{"compound": "the gas-phase ligand exchange In(C2H5)2Cl + Zn(C2H5)2 → In(C2H5)3 + Zn(C2H5)Cl", "method": "collision-limit rate theory on ωB97M-V//ωB97X-D3(BJ)", "remark": "not checked against measurements; no saddle was found, and the real rate may be far lower", "log10 P_rxn per collision (upper limit, 100 °C, high-P limit)": -1.5, "log10 P_rxn per collision (upper limit, 200 °C, high-P limit)": -1.4, "log10 P_rxn per collision (upper limit, 300 °C, high-P limit)": -1.3, "log10 P_rxn per collision (upper limit, 400 °C, high-P limit)": -1.3}